First-principles data

Cu3La7O16SrZn (space group P1) by r2SCAN → CBM effective mass 1.10 mₑ
Ag3PS3 (space group P21/c) by r2SCAN → CBM effective mass 0.89 mₑ
AsHg2O7V (space group Cm) by r2SCAN → CBM effective mass 0.95 mₑ
AgO8PuS2 (space group C2/m) by r2SCAN → CBM effective mass 15.00 mₑ